Simulation summary

When TiCoSi4(11-20) surface (R-3m, No. 166) (7.2 Å film) is calculated with DFT-PBEsol, the N(E) within ~0.2 eV of E_F is 0.680 states/eV per atom.
When CaLa2Zn(110) surface (P4mm, No. 99) (10.3 Å film) is calculated with DFT-r2SCAN, the N(E) within ~0.2 eV of E_F is 1.102 states/eV per atom.